DFT results

We ran r²SCAN on r²SCAN+rVV10 geometries on a surface Zr atom (bonded to 6 O, and to O of the adsorbate; 1.2 Å below the adsorbate-free surface's top heavy atom) beside reacted SiMe3(OH) (split into C3H9OSi (on Zr) and H (on O)) on bare monoclinic-phase ZrO2 (-111) substrate (adsorbed at an areal density of 0.75/nm²) (remark: other products may be lower) and found that its Bader charge on Zr in the ground state is 2.66 e and its final-state Bader charge of Zr, including the core-hole charge is 2.71 e.